crystal; symmetry; case; functional; result; measured
Ge2N2O; Cmc21; -; AM05; "mean electronic relative permittivity 3.978; long-wavelength refractive index (mean over directions) 1.994"; Ge2N2O (phase not stated): refractive index = 1.8 (film, GeO2 layer nitrided by long ammonia anneal)
Au3In4; R-3m, rhombohedral; -; r2SCAN; volume 23 Å³ per atom; -
ScZrSnC; P6_3mc, hexagonal; -; MACE-MPA-0 (machine-learned potential); bulk modulus 120 GPa; -
PtO2; P-3m1, trigonal; lattice parameters set to NiO2 values; PET-MAD-S 1.6+D3(BJ) (machine-learned potential); lowest optical phonon at the zone centre (negative if imaginary) 615.7 cm⁻¹; -